First-principles data

When TiPd12Bi3 (space group #123) is calculated with DFT-r2SCAN, the interband ε2 (3 eV) is 16 and the interband ε2 (5 eV) is 7.2.